DFT results

Task: estimate the transition-state theory on ωB97M-V//r²SCAN+rVV10 result for the reaction [C4H12NSi]* + RuCpEt(CO)2 → [C4H12NSi]Ru(C5H5)Et(CO)* + CO (RuCpEt(CO)2 = dicarbonyl(cyclopentadienyl)(ethyl)ruthenium) at a full inhibitor layer of bis(dimethylamino)dimethylsilane (bound by SiMe2(NMe2)2 + H* → SiC4H12N* + C2H7N; 2.1 per nm²), less one molecule per cell, on non-crystalline SiO₂ with 4.1 surface OH groups per square nanometer (1.45 nm² supercell, gas pressure 10 Pa) (remark: not checked against measurements; an unconfirmed saddle; one patch of a glass that a learned potential made; the reference layer relaxed to a lower form; the slab has a lower form; with estimated vibrations).
Answer: log10 of the site-normalized net reaction rate in s⁻¹ at 150 °C, with competing channels neglected -19.0, log10 of the site-normalized net reaction rate in s⁻¹ at 250 °C, with competing channels neglected -15.6 and log10 of the site-normalized net reaction rate in s⁻¹ at 350 °C, with competing channels neglected -13.3

Q: What does transition-state theory on r²SCAN+rVV10 give for the reaction O-H* + HfCp(NMe2)3 → O-Hf(C5H5)(NMe2)2* + HNMe2 (HfCp(NMe2)3 = (cyclopentadienyl)tris(dimethylamido)hafnium) at a full inhibitor layer of 1-hexyne (bound by BuCCH + OH* → C6H9* + H2O; 5.0 per nm²), less one molecule per cell, on non-crystalline HfO₂ with 6.7 surface OH groups per square nanometer (1.19 nm² supercell, gas pressure 10 Pa) (remark: not checked against measurements; from a constrained structure, not a true saddle; one patch of a glass that a learned potential made; the final products' energy is unknown; with estimated vibrations)?
A: The log10 of the site-normalized net reaction rate in s⁻¹ at 150 °C, with competing channels neglected is -38.9, the log10 of the site-normalized net reaction rate in s⁻¹ at 250 °C, with competing channels neglected is -32.9 and the log10 of the site-normalized net reaction rate in s⁻¹ at 350 °C, with competing channels neglected is -28.7.

Q: What does transition-state theory on optB88-vdW//r²SCAN+rVV10 give for the reaction Ta(NtBu)(NMe2)3 → Ta(NtBu)(NMe2)2* + NMe2* (Ta(NtBu)(NMe2)3 = (tert-butylimido)tris(dimethylamido)tantalum) at a full inhibitor layer of butanethiol (bound by BuSH → C4H9S* + ½ H2; 5.7 per nm²), less one molecule per cell, on clean (0001) surface of ruthenium (1.57 nm² supercell, gas pressure 10 Pa) (remark: not checked against measurements; a structure isn't fully relaxed; from a constrained structure, not a true saddle; the final products' energy is unknown; with estimated vibrations)?
A: The log10 of the site-normalized net reaction rate in s⁻¹ at 150 °C, with competing channels neglected is -58.3, the log10 of the site-normalized net reaction rate in s⁻¹ at 250 °C, with competing channels neglected is -48.5 and the log10 of the site-normalized net reaction rate in s⁻¹ at 350 °C, with competing channels neglected is -41.8.

Q: What does transition-state theory on optB88-vdW//r²SCAN+rVV10 give for the reaction Ru(EtCp)(NC4H4) → Ru(NC4H4)* + EtCp* (Ru(EtCp)(NC4H4) = (ethylcyclopentadienyl)(pyrrolyl)ruthenium) on clean TiN(100) surface (1.16 nm² supercell, gas pressure 10 Pa) (remark: r2SCAN+rVV10 missed its lab check on sticking probabilities; a lower, reacted state exists; crowded by its periodic images; the product can fall back, so it assumes a further step that takes 1 s; with estimated vibrations)?
A: The log10 of the site-normalized net reaction rate in s⁻¹ at 150 °C, with competing channels neglected is -15.3, the log10 of the site-normalized net reaction rate in s⁻¹ at 250 °C, with competing channels neglected is -9.8, the log10 of the site-normalized net reaction rate in s⁻¹ at 350 °C, with competing channels neglected is -7.0 and the log10 of the site-normalized net reaction rate in s⁻¹ at 450 °C, with competing channels neglected is -5.9.